tantalum disilicide (space group P6222), Be incorporated on the Ta sublattice (BeTa), rich limits set by the pure elements or spontaneous vacancies, ignoring other compounds / RPBE on r²SCAN geometries (remark: not checked against measurements) / solution energy of Be under Ta-rich conditions, relative to bulk Be: 3.28 eV / solution energy of Be under Si-rich conditions, relative to bulk Be: 1.94 eV